DFT results

Q: What does HSE06 give for the (100) face of TiTaW4 (Cmmm) (4.5 Å slab)?
A: The work function is 4.70 eV.

Task: estimate the GAM result for the (110) surface of TiW2CrN2 (P4mm) (6.3 Å film).
Answer: work function 3.86 eV

Task: estimate the r²SCAN result for the (110) face of RhNi4 (I4/mmm) (7.2 Å slab).
Answer: work function 4.90 eV

Task: estimate the MGGAC result for the (100) surface of Ag4Al5 (I4/mmm) (17.1 Å film).
Answer: work function 4.42 eV

Task: estimate the HSE06+D3(BJ) result for a nanosheet of ScTeSe4 (C2/m) (2-layer-thick film) (remark: doubtful).
Answer: work function 6.10 eV

Q: What does PBEsol give for the (100) face of Ni2GaGe2 (Pmmn) (6.0 Å slab)?
A: The work function is 4.76 eV.

Task: estimate the HSEsol result for the (010) face of Pd3Au4 (Immm) (9.8 Å slab).
Answer: work function 5.24 eV

Q: What does r2SCAN+rVV10 give for the (100) face of V3Mo (Immm) (9.0 Å slab)?
A: The work function is 4.00 eV.

Q: What does LDA give for a nanosheet of Ga4S3Te3 (Cm) (2-layer-thick film)?
A: The work function is 4.97 eV.

Task: estimate the GAM result for the (110) face of Mn4FeNi5 (C2/m) (7.7 Å slab).
Answer: work function 4.06 eV

Q: What does r2SCAN+D3(BJ) give for the (100) face of SrAuP (I41md) (10.7 Å slab)?
A: The work function is 3.28 eV.

Task: estimate the r²SCAN result for the (11-20) face of YNiAl4Ge2 (R-3m) (8.1 Å slab).
Answer: work function 4.26 eV

Q: What does r2SCAN+SOC give for the (101) surface of RhPdBi4 (P4/mmm) (15.4 Å film)?
A: The work function is 4.17 eV.

Task: estimate the PBEsol result for the (001) face of Sr2FeO3 (Immm) (12.4 Å slab) (remark: doubtful).
Answer: work function 1.26 eV

Task: estimate the LDA result for the (100) face of Ag4Cu3 (I4mm) (7.1 Å slab).
Answer: work function 4.45 eV

Task: estimate the HSE06 result for the (110) face of HfMnAu4 (P4/mmm) (9.8 Å slab).
Answer: work function 4.60 eV